Computed values

Crystal	Space group	Case	Theory	Remark	Result
monoclinic O2Zr	P21/c, monoclinic	F–H defect pair (F_{O}–H_{i}), charge +1, spin 1/2, on the O site with 3 Zr at a mean 2.09 Å, about C1 symmetry, nucleus: Zr with 7 O at 2.05 to 2.25 Å, 3.34 Å from the atom with the most spin	hybrid DFT (HSE06)	this charge is never the stable one	N↑ − N↓ in the atom's Voronoi cell 0.026 electrons; l = 0 projected spin population in the atom's PAW sphere 0.004 electrons; integrated d spin density inside the atomic PAW sphere 0.020 electrons
diamond cubic Si	Fd-3m	Se on Si's site next to a vacancy of Si, charge +1, spin 1/2, about Cs symmetry, nucleus: Si with 3 Si at 2.36 to 2.48 Å, 3.68 Å from the atom with the most spin, mean of 2 alike	r2SCAN on HSE06 geometries	-	N↑ − N↓ in the atom's Voronoi cell 0.029 electrons
ordered Hf0.5Zr0.5O2	Pc, monoclinic	Ti at the Hf position (TiHf), polar orthorhombic phase, Hf and Zr in alternate (001) planes, charge +1, spin 1/2, about C1 symmetry, nucleus: Hf with 7 O at 2.02 to 2.52 Å, 4.66 Å from the atom with the most spin	hybrid DFT (HSE06)	a lower, rearranged state exists	N↑ − N↓ in the atom's Voronoi cell 0.001 electrons; integrated d spin density inside the atomic PAW sphere -0.001 electrons
monoclinic HfO2	P21/c, monoclinic	S at the O position (SO), charge -1, spin 1/2, on the O site with 3 Hf at a mean 2.08 Å, about C1 symmetry, nucleus: Hf with 6 O at 2.14 to 2.26 Å and 1 S at 2.39 Å, with the most spin	DD-PBE0 on HSE06 geometries	-	N↑ − N↓ in the atom's Voronoi cell 0.320 electrons
hexagonal La2O3	-	vacancy–vacancy defect pair (VO–VO), charge -3, spin 3/2, on the O site with 4 La at a mean 2.39 Å and the O site with 4 La at a mean 2.39 Å, about C2h symmetry, nucleus: O with 4 La at 2.35 to 2.45 Å, 4.59 Å from the atom with the most spin, mean of 2 alike	r2SCAN on HSE06 geometries	the ground state is unsure	N↑ − N↓ in the atom's Voronoi cell 0.038 electrons
β-N4Si3	P63/m, hexagonal	C at the N position (CN), charge 0, spin 1/2, on the N site with 3 Si at a mean 1.73 Å, about C3h symmetry, nucleus: Si with 4 N at 1.73 to 1.74 Å, 3.38 Å from the atom with the most spin, mean of 6 alike	DD-PBE0 on HSE06 geometries	-	N↑ − N↓ in the atom's Voronoi cell 0.000 electrons
alpha-quartz O2Si	-	B at the Si position (BSi), charge +1, spin 1, about C2 symmetry, nucleus: Si with 4 O at 1.59 to 1.69 Å, 1.69 Å from the atom with the most spin, mean of 2 alike	DD-PBE0 on HSE06 geometries	a lower, rearranged state exists; HSE06, which gave the structure, may spread the hole too far	N↑ − N↓ in the atom's Voronoi cell -0.008 electrons
cassiterite (O2Sn)	-	Sn monovacancy (VSn), charge -2, spin 1, about Ci symmetry, nucleus: Sn with 6 O at 1.93 to 2.12 Å, 2.1 Å from the atom with the most spin, mean of 2 alike	r2SCAN on HSE06 geometries	this charge is never the stable one	N↑ − N↓ in the atom's Voronoi cell -0.006 electrons
4H-CSi	-	C monovacancy (VC), 4H polytype, charge +1, spin 1/2, on the quasi-cubic site of C, about Cs symmetry, nucleus: Si with 3 C at 1.86 to 1.91 Å, 3.04 Å from the atom with the most spin	r2SCAN on HSE06 geometries	-	N↑ − N↓ in the atom's Voronoi cell 0.132 electrons
zircon-type HfO4Si	-	vacancy–H defect pair (V_{Hf}–H_{i}), charge 0, spin 1/2, about C1 symmetry, nucleus: Hf with 8 O at 2.11 to 2.26 Å, 4.59 Å from the atom with the most spin	PBEsol on HSE06 geometries	this charge is never the stable one	N↑ − N↓ in the atom's Voronoi cell -0.001 electrons
wurtzite GaN	P63mc	vacancy of Ga next to a vacancy of N, charge +3, spin 3/2, about Cs symmetry, nucleus: Ga with 4 N at 1.94 to 1.95 Å, 3.51 Å from the atom with the most spin, mean of 2 alike	r2SCAN on HSE06 geometries	a state with opposed spins is lower; the ground state is unsure	N↑ − N↓ in the atom's Voronoi cell -0.002 electrons
diamond-cubic Ge	Fd-3m	vacancy of Ge next to interstitial F, at the measured lattice, charge -2, spin 1/2, about C1 symmetry, nucleus: Ge with 4 Ge at 2.46 to 2.54 Å, 5.61 Å from the atom with the most spin	hybrid DFT (HSE06)	probably depends on the cell's size; sensitive to the k-mesh	N↑ − N↓ in the atom's Voronoi cell 0.063 electrons; l = 0 projected spin population in the atom's PAW sphere 0.009 electrons; Np↑ − Np↓ in the atom's PAW sphere 0.027 electrons; integrated d spin density inside the atomic PAW sphere 0.001 electrons